Simulation summary

| Crystal | System | Method | Remark | Result |
|---|---|---|---|---|
| Co at the coincidence interface of Cu(111) with C-terminated 3C-SiC(-1-1-1) | substituting on the most compressed Cu site, one solute atom per 0.72 nm², matched at 13:9 surface cells, rotated by 13.9°, SiC strained by -1.4% and -1.4% | r²SCAN | not checked against measurements; an idealized interface, with no sites tried inside the SiC | segregation energy from a substitutional site in bulk Cu (negative if bound) -0.10 eV |
| Ti-doped Σ11 (332)[1-10] symmetric tilt grain boundary in fcc Cu | solute at the most compressed Cu site of the GB, 1 atom per 1.20 nm² | r²SCAN | this method missed its lab check | segregation energy from a substitutional site in bulk Cu (negative if bound) 0.00 eV |
| Bi at the Cu(111)/bcc Ta(110) coincidence interface | 0.78 nm² of interface per solute atom, supercell with 14:10 surface cells, rotation angle 10.2°, in-plane strains in Ta of 3.1% and -2.7% | RPBE | not checked against measurements; an idealized interface, with no sites tried inside the Ta | segregation energy from a substitutional site in bulk Cu (negative if bound) (most stable site) -0.67 eV |
| Cl at the coincidence interface of Cu(111) with Ta-terminated WC-type TaN(0001) | one solute atom per 0.66 nm², matched at 4:3 surface cells, rotated by 30°, TaN strained by -0.6% and -0.6% | GGA-PBEsol | not checked against measurements; an idealized interface, with no sites tried inside the TaN | segregation energy from a substitutional site in bulk Cu (negative if bound) (most stable site) -0.51 eV |
| Zr at the coincidence interface of Cu(111) with β-Si3N4(0001) | substituting on the most open Cu site, one solute atom per 0.50 nm², matched at 9:1 surface cells, rotated by 0°, Si3N4 strained by -0.3% and -0.3% | r²SCAN | not checked against measurements; an idealized interface, with no sites tried inside the Si3N4; the solute relaxes over 1 Å off that site | segregation energy from a substitutional site in bulk Cu (negative if bound) -1.07 eV |
| Mn at the coincidence-site interface joining Cu(001) to TiN(001) | substitutional solute on the Cu sublattice at 1.3 Å from the interfacial plane, 0.83 nm² per solute, 13:9 supercell matching, rotation 33.7°, in-plane strain in TiN of 1.5% and 1.5% | r²SCAN | not checked against measurements; an idealized interface, with no sites tried inside the TiN | segregation energy from a substitutional site in bulk Cu (negative if bound) -0.31 eV |
| interfacial Ni at coincident Cu(111)/Ru(0001) | substituting on the most open Cu site, one solute atom per 0.72 nm², matched at 13:12 surface cells, rotated by 16.1°, Ru strained by -2.7% and -2.7% | r²SCAN | not checked against measurements; an idealized interface, with no sites tried inside the Ru | segregation energy from a substitutional site in bulk Cu (negative if bound) -0.03 eV |